crystal  symmetry  case  functional  remark  result  experiment
cubic W  Fm-3m  -  EAM (force field)  doubtful: the cell is unstable against strain in DFT  longitudinal speed of sound in a polycrystal 3.859 km/s; transverse speed of sound in a polycrystal 1.997 km/s; elastic Debye temperature 256.2 K  W (Im-3m): longitudinal speed of sound 5.2 km/s (isotropic material), transverse speed of sound 2.9 km/s, Debye temperature 383 K (calorimetric, limit T to 0 K)
orthorhombic Ta$_{3}$NbW$_{2}$Ru$_{2}$  Pmm2  -  r2SCAN+rVV10  -  density of states within about 0.2 eV of the Fermi level 0.368 states/eV per atom  -
trigonal SiP$_{2}$O$_{6}$F$_{2}$  P-3  under biaxial strain of +1.5% in the (0001) plane  MACE-MPA-0+D3(BJ) (machine-learned potential)  -  energy relative to the unstrained cell 2.159 meV/atom; mean in-plane stress, positive in tension 1.861 GPa  -
Cu5SnSi  P4/mmm  -1% uniaxial strain along [110]  r2SCAN  -  density of states within about 0.2 eV of the Fermi level 0.278 states/eV per atom; energy relative to the unstrained cell 0.399 meV/atom; uniaxial stress, positive in tension -0.918 GPa  -